Al$_{3}$C$_{4}$GaLu$_{4}$ [#8] was studied in DFT (r2SCAN) (remark: doubtful: two programs disagree under PBEsol), where its average distance between Ga and its 2 nearest neighbours equals 2.108 Å.